[DFT-LDA] W2Al, (11-20) film, about 13 Å thick ({110} on the underlying cubic axes), with Pt for the outermost Al: DOS within ~0.2 eV of EF = 0.741 states/eV per atom
[r2SCAN meta-GGA] intermetallic ScNiAl4(1 1 0) slab in P2_1/m, 7.6 Å film: DOS within ~0.2 eV of EF = 0.531 states/eV per atom
[DFT-LDA] intermetallic CaYZn4(1 0 0) slab in Immm, 4.4 Å film: DOS within ~0.2 eV of EF = 0.935 states/eV per atom
[GGA-PBEsol] CuP4 (copper phosphide), slab cut parallel to the (010) plane, about 7 Å thick, with Sb for the outermost P: DOS within ~0.2 eV of EF = 0.398 states/eV per atom
[SCAN+rVV10] Sr4Sb2N(1 0 0) slab in I4/mmm, 12.6 Å film: DOS within ~0.2 eV of EF = 0.734 states/eV per atom
[optB86b-vdW] V4Mo5 in I4/mmm, (110) surface, 12.9 Å film: DOS within ~0.2 eV of EF = 0.808 states/eV per atom
[r2SCAN meta-GGA] Sr3Au2Ge2 (strontium gold germanide) in C2/m, (0 0 1) face, 7.2 Å film: DOS within ~0.2 eV of EF = 0.705 states/eV per atom
[r2SCAN meta-GGA] PtPd2Ge4 (platinum palladium germanide) in R-3m: DOS within ~0.2 eV of EF = 0.337 states/eV per atom
[GGA-PBEsol] intermetallic AuAg5(10-10) slab in P-62m, 8.6 Å film: DOS within ~0.2 eV of EF = 0.366 states/eV per atom
[r2SCAN meta-GGA] anti-NiAs-type rhodium monoboride(10-10) slab, 8.7 Å film: DOS within ~0.2 eV of EF = 0.215 states/eV per atom
[GGA-PBEsol] intermetallic Ni2AgAl3(1 1 0) slab in P4/mmm, 4.1 Å film (remark: doubtful): DOS within ~0.2 eV of EF = 0.510 states/eV per atom
[HSE06 hybrid DFT] intermetallic MgPt2Zn2Ga2(11-20) slab in R-3m, 10.8 Å film: DOS within ~0.2 eV of EF = 0.335 states/eV per atom